r²SCAN on r²SCAN+rVV10 geometries gives a free-standing (0001) film of 7 cation layers cut from α (corundum, R-3c) Al2O3 (indexed on a 4.8 × 4.8 × 13.0 Å cell, 2×2 cell, bare, doped with 2 N for O and 1 O vacancy per 78 Å² cell, dopants in the middle layers) (remark: not checked against measurements) a nitrogen incorporation energy with uptake of NH3 and release of H2O of 4.774 eV per N and a doping-induced change in vacuum-level offset (absolute value) of 0.01 eV.
LDA on r²SCAN+rVV10 geometries gives a vacuum-separated Hf0.5Zr0.5O2 (100) slab containing 6 cation planes and constructed from the non-centrosymmetric orthorhombic structure (space group Pca2_1) (polar axis c, Hf and Zr in alternate planes, 1×2 cell, bare, doped with 1 N for O and 1 F for O per 51 Å² cell, dopants in the outermost cation layer at the face with the lower vacuum level before doping) (remark: not checked against measurements; the doped film is only metastable) a nitrogen dissolution energy (HF + NH3 in, H2O out) of 0.998 eV per N and a Δ(ΔE_vac) on doping (higher minus lower vacuum-level face of the undoped film) of 0.35 eV.